DFT results

* delafossite AlCuO$_{2}$ (R$\bar{3}$m), gap: HSE06, wavelength: 589, thickness: 500: r2SCAN with independent particles and HSE06's gap, at 589 nm real part of the refractive index at 589 nm (provided the direct gap exceeds the photon energy) 2.24, double refraction at 589 nm (if that is longer than the direct-gap wavelength) 0.367
* CdSO4 (Cmcm), gap: HSE06, wavelength: 589, thickness: 500: r2SCAN with independent particles and HSE06's gap, at 589 nm real part of the refractive index at 589 nm (provided the direct gap exceeds the photon energy) 1.72, double refraction at 589 nm (if that is longer than the direct-gap wavelength) 0.017
* monoclinic Ca$_{5}$Hf$_{4}$O$_{16}$Sr$_{3}$ (C2), gap: G0W0, wavelength: 589, thickness: 500: r2SCAN with independent particles and G0W0's gap, at 589 nm real part of the refractive index at 589 nm (provided the direct gap exceeds the photon energy) 1.82, double refraction at 589 nm (if that is longer than the direct-gap wavelength) 0.011
* monoclinic Cl$_{6}$LiMg$_{2}$Na (C2/m), gap: HSE06, wavelength: 589, thickness: 500: r2SCAN with independent particles and HSE06's gap, at 589 nm real part of the refractive index at 589 nm (provided the direct gap exceeds the photon energy) 1.68, double refraction at 589 nm (if that is longer than the direct-gap wavelength) 0.015
* cubic CsH$_{3}$Sr (Pm$\bar{3}$m), gap: HSE06, wavelength: 589, thickness: 500: r2SCAN+rVV10 with independent particles and HSE06's gap, at 589 nm real part of the refractive index at 589 nm (provided the direct gap exceeds the photon energy) 1.77, double refraction at 589 nm (if that is longer than the direct-gap wavelength) 0.000
* MgAl2S4 (I-4), gap: HSE06, wavelength: 589, thickness: 500: r2SCAN with independent particles and HSE06's gap, at 589 nm real part of the refractive index at 589 nm (provided the direct gap exceeds the photon energy) 2.13, double refraction at 589 nm (if that is longer than the direct-gap wavelength) 0.009
* trigonal C$_{11}$H$_{9}$O$_{10}$ (P$\bar{3}$), gap: G0W0, wavelength: 589, thickness: 500: r2SCAN with independent particles and G0W0's gap, at 589 nm real part of the refractive index at 589 nm (provided the direct gap exceeds the photon energy) 1.45, double refraction at 589 nm (if that is longer than the direct-gap wavelength) 0.051